Computed values

Crystal  Space group  Case  Method  Remark  WF [eV]
TiW₄ (101)  I4/m  8.6 Å slab  r²SCAN+SOC  -  4.00
Nb2RhAl3  P63/mmc  (10-10) surface, 4.5 Å film  HSE12  -  3.76
Ir₂PdGa₃ (110)  P4/mmm  4.1 Å slab  v2-sregTM  -  4.98
Fe₆Ga₂Al (100)  C2/m  5.9 Å slab  PBEsol  -  3.98
NbPtSi (110)  Pnma  9.8 Å slab  HSE06  -  4.45
AlSnS₂ (100)  I4/mcm  11.7 Å slab  PBEsol  doubtful  4.23
Nb₅Al₃  -  (101) film, approximately 11 Å thick, with Zr on the outermost Nb sites  r2SCAN  -  3.80
LaAu₂ZnAl₂ (11-20)  P-3m1  4.4 Å slab  PBEsol  -  4.23
WC-type HfS (11-20)  P-6m2  8.4 Å slab  LDA  -  3.94
Pd6AlSn2  P-62m  (10-10) surface, 18.2 Å film  r2SCAN  -  4.60
Y₄CTe₂ (001)  C2/m  14.6 Å slab  PBEsol  -  2.90
Y₈FeGa₂ (110)  C2/m  4.8 Å slab  r2SCAN  -  2.93
Au₂Cu  -  (001) film, approximately 11 Å thick, with Zn on the outermost Au sites  PBEsol  -  3.84
ScPd₂Sn  -  (10-10) film, about 12 Å thick, orientation given in the ordered crystal's axes, with platinum in place of the outermost palladium  HSE06  -  4.00
Ca₅Zn₄Ga (110)  P4/mmm  10.2 Å slab  HSE06  -  3.07
Nb₃Cr (110)  Fm-3m  11.2 Å slab  SOGGA  -  4.56
YCo2Ge2  P4/nmm  (100) surface, 8.0 Å film  SG4  -  4.05
Y2Sb  P4/nmm  (100) surface, 11.0 Å film  GAM  -  3.23
LaRhNiGa₂ (100)  P4/nmm  6.4 Å slab  HISS  -  3.69
PtPdSe₄  C2/m  sheet, thickness of 2 layers  r²SCAN+D3(BJ)  -  5.13
LaZrCu (001)  Cmcm  12.3 Å slab  SOGGA  -  3.41
FePt4Zn  P4/mmm  (110) surface, 7.7 Å film  HSE03  -  5.02
Sc4SiTe3  I4/mmm  (100) surface, 5.7 Å film  PBEsol  -  3.80
Nb₆PtGa (100)  I4/mmm  9.5 Å slab  PBEsol  -  4.67